First-principles data

With py-sc-fermi, on HSE06's dopant levels and band edges, we obtain for ZrSn4O10 [#2] (put: donor, on: cation, density: saturated, kelvin: 300, level: hse06) a common logarithm of the number of conduction electrons per cubic centimetre at 300 K of 18.8, a common logarithm of the dissolved donor density ND in atoms per cubic centimetre of 19.5 and a distance of the Fermi level below the conduction band edge (Ec − EF) at 300 K of -0.02 eV.